When Cd$_3$Ti$_4$ (#139) is calculated with DFT (r2SCAN), the net magnetic moment μ is 0.00 μB/atom. We ran DFT (r2SCAN) on Sn$_6$Zn$_3$Sr$_2$ (#63) and found that its net magnetic moment μ is 0.00 μB/atom. We ran DFT (r2SCAN) on Ba$_8$Sb$_4$O$_{17}$ (#8) and found that its net magnetic moment μ is 0.00 μB/atom. When TiZrC (#59) is calculated with DFT (r2SCAN), the net magnetic moment μ is 0.00 μB/atom. We ran DFT (r2SCAN) on Sn$_6$Mn$_6$Hf (#191) and found that its net magnetic moment μ is 0.00 μB/atom. We ran HSEsol on zinc-blende ZnS (#216) and found that its net magnetic moment μ is 0.00 μB/atom. When half-Heusler SnPdZr is calculated with hybrid DFT (HSE06), the net magnetic moment μ is 0.00 μB/atom. We ran DFT (r2SCAN) on CdAg$_2$SiSe$_3$S (#1) and found that its net magnetic moment μ is 0.00 μB/atom.